{"formula": "Zn10Cu2Mg", "sg": "No. 2", "case": "neutral Zn vacancy defect (14-fold site), periodic cell with 26 atoms", "xc": "HISS", "density of states within about 0.4 eV of the Fermi level [states/eV per atom]": 0.230}